| compound | space group | system | theory | remark | result |
|---|---|---|---|---|---|
| Ni₃SnN | Pm3̄m | biaxial ε∥ = +3%, (111) plane | HISS | without LO-TO splitting | ω_max(Γ) 546 cm^-1 |
| CaNbO₃ | I4/mcm | - | r²SCAN+rVV10 | - | near-Fermi-level density of states (DOS, window half-width ≈ 0.4 eV) 0.308 states/eV per atom |